DFT results

cubic Sc₃PbH (space group Pm-3m)
functional: r²SCAN+rVV10
mean atomic volume: 18.5 Å³/atom